Calculated properties

Calculations on a Ga atom (with a share of the trapped electrons; neighbours O at 1.87, 1.91, 2.09 and 2.10 Å; nearest metal Zn at 2.50 Å; 1.81 Å from the defect) at an O vacancy (charge 0; the missing O was bonded to 1 Ga and 3 Zn; nearest metals Zn at 1.7 Å, Ga at 1.8 Å, Zn at 2.2 Å, Zn at 3.3 Å and Zn at 3.5 Å) in amorphous InGaZnO4 of low density (5.53 g/cm³) with DFT-r2SCAN (remark: a learned potential made the glass) yield a Δns in the atomic sphere relative to the same atom without the defect of 0.06.